Calculated properties

Compound	Method	E − E_initial [eV]
Si: silicon with 1 N and 2 S added, and 4 Si removed, in charge state +1, structure f2cc5b	PBEsol	-0.49